DFT results

Formula & Symmetry & Functional & Result \\
\hline
NbCoGa₂ & P4/mmm & r2SCAN & volume 14.0 Å³ per atom \\
LiAg₂PS₄ & I4̄2m & r2SCAN & distance to the next valence band 0.26 eV \\